Simulation summary

At the ωB97X-D3(BJ) level, the gas-phase abstraction by CH3 from Ru(cymene)(chd), giving Ru(cyclo[C(C(CH3)2)CHCHC(CH3)CHCH])(chd) and CH4 (chd: 1,3-cyclohexadiene, cymene: p-cymene) shows a partial atomic charge (Hirshfeld) on Ru in product 1 of 0.33 e, a d(C–H) of the new bond in the second product of 1.10 Å, a C-H Mayer BO (bond formed, product 2) of 1.00 and a charge on the carbon centre in the second product by Hirshfeld partitioning of -0.17 e.